Crystal & Symmetry & Theory & Result \\
\hline
KBiF₄ & #123 & DFT (LDA) & elastic stiffness c33 95.81 GPa; elastic stiffness c44 23.82 GPa; ν$_{VRH}$ 0.322; longitudinal sound speed in the polycrystalline material 4.398 km/s; transverse sound velocity v$_t$ of the polycrystalline aggregate 2.252 km/s; Debye characteristic temperature from elastic data 300.9 K \\
trigonal Pb$_3$SeTe$_2$ & P$\bar{3}$m1, #164 & DFT-r2SCAN & elastic stiffness c33 65.78 GPa; elastic stiffness c44 41.77 GPa; ν$_{VRH}$ 0.249; longitudinal sound speed in the polycrystalline material 3.175 km/s; transverse sound velocity v$_t$ of the polycrystalline aggregate 1.834 km/s; Debye characteristic temperature from elastic data 188.9 K \\
tetragonal ordered TaGe$_{0.5}$Si$_{1.5}$ & P4/nmm, #129 & DFT-PBEsol & elastic stiffness c33 407.2 GPa; elastic stiffness c44 189.8 GPa; ν$_{VRH}$ 0.183; longitudinal sound speed in the polycrystalline material 6.285 km/s; transverse sound velocity v$_t$ of the polycrystalline aggregate 3.914 km/s; Debye characteristic temperature from elastic data 523.6 K \\
MgZrSb & P4/nmm & DFT-PBEsol & elastic stiffness c33 162.9 GPa; elastic stiffness c44 34.19 GPa; direction-averaged Drude plasma frequency 2.973 eV; ab-plane unscreened plasma frequency 3.610 eV; Drude ħω_p (c-axis component) 0.675 eV; bulk resistivity × MFP, directional mean 32.78 10⁻¹⁶ Ω m² \\
rhombohedral PtNiSi$_4$ & R$\bar{3}$m, #166 & DFT-r2SCAN & elastic stiffness c33 238.3 GPa; elastic stiffness c44 36.28 GPa; ν$_{VRH}$ 0.428; longitudinal sound speed in the polycrystalline material 5.287 km/s; transverse sound velocity v$_t$ of the polycrystalline aggregate 1.870 km/s; Debye characteristic temperature from elastic data 259.0 K \\
tetragonal CuAl$_2$Se$_4$ & P$\bar{4}$2m, #111 & DFT-PBEsol & elastic stiffness c33 69.96 GPa; elastic stiffness c44 26.34 GPa; ν$_{VRH}$ 0.322; longitudinal sound speed in the polycrystalline material 3.965 km/s; transverse sound velocity v$_t$ of the polycrystalline aggregate 2.032 km/s; Debye characteristic temperature from elastic data 239.4 K \\
tetragonal LiCuSc$_2$Te$_4$ & I$\bar{4}$2m, #121 & HSE12 & elastic stiffness c33 42.85 GPa; elastic stiffness c44 10.92 GPa; ν$_{VRH}$ 0.383; longitudinal sound speed in the polycrystalline material 3.272 km/s; transverse sound velocity v$_t$ of the polycrystalline aggregate 1.424 km/s; Debye characteristic temperature from elastic data 150.7 K \\
trigonal ordered TiS$_{1.5}$Te$_{0.5}$ & P3m1, #156 & HSE06+D3(BJ) & elastic stiffness c33 67.96 GPa; elastic stiffness c44 22.94 GPa; ν$_{VRH}$ 0.203 \\
Nb2W3C2N3 & P-6m2 & DFT-PBEsol & elastic stiffness c33 808.8 GPa; elastic stiffness c44 203.1 GPa; ν$_{VRH}$ 0.251; longitudinal sound speed in the polycrystalline material 7.184 km/s; transverse sound velocity v$_t$ of the polycrystalline aggregate 4.143 km/s; Debye characteristic temperature from elastic data 626.5 K \\
tetragonal Fr$_2$PI$_5$ & I4mm, #107 & DFT-PBEsol & elastic stiffness c33 14.68 GPa; elastic stiffness c44 7.48 GPa; maximum phonon frequency at Γ (simulation cell) 317.2 cm-1; ν$_{VRH}$ 0.272; longitudinal sound speed in the polycrystalline material 1.793 km/s; transverse sound velocity v$_t$ of the polycrystalline aggregate 1.003 km/s \\
tetragonal Ba$_2$CaScSb$_2$ & P$\bar{4}$m2, #115 & DFT-PBEsol & elastic stiffness c33 48.21 GPa; elastic stiffness c44 2.05 GPa; ν$_{VRH}$ 0.375 \\
rhombohedral CaB$_2$GeO$_6$ & R$\bar{3}$, #148 & DFT-PBEsol & elastic stiffness c33 157.4 GPa; elastic stiffness c44 51.62 GPa; ν$_{VRH}$ 0.279; longitudinal sound speed in the polycrystalline material 7.772 km/s; transverse sound velocity v$_t$ of the polycrystalline aggregate 4.303 km/s; Debye characteristic temperature from elastic data 662.5 K \\
Al6P2AsSb3 & P3m1 & DFT-PBEsol & elastic stiffness c33 134.3 GPa; elastic stiffness c44 26.34 GPa; ν$_{VRH}$ 0.279; H$_V$ (empirical estimate) 5.020 GPa; longitudinal sound speed in the polycrystalline material 5.432 km/s; transverse sound velocity v$_t$ of the polycrystalline aggregate 3.007 km/s \\
rhombohedral NaB$_2$NbO$_6$ & R$\bar{3}$, #148 & DFT-PBEsol & elastic stiffness c33 65.03 GPa; elastic stiffness c44 14.45 GPa; ν$_{VRH}$ 0.228 \\
η-Ti$_3$N$_2$ & - & DFT-HSE06 & elastic stiffness c33 480.7 GPa; elastic stiffness c44 135.4 GPa; ν$_{VRH}$ 0.225; longitudinal sound speed in the polycrystalline material 9.278 km/s; transverse sound velocity v$_t$ of the polycrystalline aggregate 5.530 km/s; Debye characteristic temperature from elastic data 820.7 K \\
Ti2CuAl8 & P4/mmm & DFT-PBEsol & elastic stiffness c33 162.3 GPa; elastic stiffness c44 62.24 GPa; ν$_{VRH}$ 0.272; longitudinal sound speed in the polycrystalline material 7.158 km/s; transverse sound velocity v$_t$ of the polycrystalline aggregate 4.009 km/s; Debye characteristic temperature from elastic data 532.9 K \\